First-principles data

r2SCAN+rVV10 with HSE06 band edges gives tetragonal Zr3GeO8(001) covered by orthorhombic Ba2ZnBi2(010) a valence band discontinuity ΔEv (positive if higher in Ba2ZnBi2) of 4.86 eV and a conduction band discontinuity ΔEc (positive if higher in Ba2ZnBi2) of -0.820 eV.

r2SCAN+rVV10 with HSE06 band edges gives perovskite gadolinium scandate (001) covered by orthorhombic lanthanum indate (100) (remark: 4f levels left out) a valence band discontinuity ΔEv (positive if higher in LaInO3) of -0.160 eV and a conduction band discontinuity ΔEc (positive if higher in LaInO3) of -2.09 eV.

r2SCAN+rVV10 predicts that cubic beryllium selenide (110) with an orthorhombic distrontium silicide (100) overlayer has a work per unit area to separate the interface into two free surfaces of 0.565 J m-2, a shortest interatomic distance across the interface of 2.20 Å and an interface dipole of -1.55 eV.

r2SCAN+rVV10 predicts that Cd(0001) on KTaO3(110) (cubic perovskite structure) (remark: this method failed a lab check: a work of adhesion's change between two substrates) has a reversible work per unit area to separate the interface into two free surfaces of 0.470 J m-2, a work of adhesion (lesser of the work of separation and twice the metal surface energy) of 0.468 J m-2 and a contact angle of 89.0 deg.

r2SCAN predicts that Co3CuSi8 (P4/mmm, tetragonal) has an E_form of -0.28 eV/atom.

r2SCAN+rVV10 predicts that silica(100) [P4_12_12] with a cubic gallium arsenide (110) overlayer has a shortest interatomic distance across the interface of 1.83 Å.

r2SCAN+rVV10 with HSE06 band edges gives a hexagonal Ta2GaC(0001)/cubic cadmium fluoride (110) stack (remark: this method failed a lab check: a barrier's change between two metals on one substrate) a Schottky barrier height for electrons of 0.0415 eV and a Schottky barrier height for holes of 5.18 eV.

r2SCAN+rVV10 with HSE06 band edges gives cubic YAG(110) covered by cubic cadmium sulfide (110) a valence band discontinuity ΔEv (positive if higher in CdS) of 1.78 eV and a conduction band discontinuity ΔEc (positive if higher in CdS) of -2.35 eV.

r2SCAN+rVV10 with HSE06 band edges predicts that hexagonal molybdenum diselenide (0001) covered by tetragonal bismuth oxybromide (001) has a valence band discontinuity ΔEv (positive if higher in BiOBr) of -2.47 eV and a conduction band discontinuity ΔEc (positive if higher in BiOBr) of -1.08 eV.

r2SCAN+rVV10 with HSE06 band edges gives cubic zinc gallate (110) covered by cubic zinc selenide (110) a valence band discontinuity ΔEv (positive if higher in ZnSe) of 2.44 eV and a conduction band discontinuity ΔEc (positive if higher in ZnSe) of 0.364 eV.

r2SCAN+rVV10 predicts that P63/mmc Ti(10-10) on Fm-3m CaS(100) (remark: this method failed a lab check: work of separation) has a work per unit area to separate the interface into two free surfaces of 1.42 J m-2.

r2SCAN gives GaPt on amorphous Al2O3 (remark: a learned potential made the glass) a vacuum work function of the separated metal slab of 4.49 eV and an unrelaxed work of separation of 1.11 J m-2.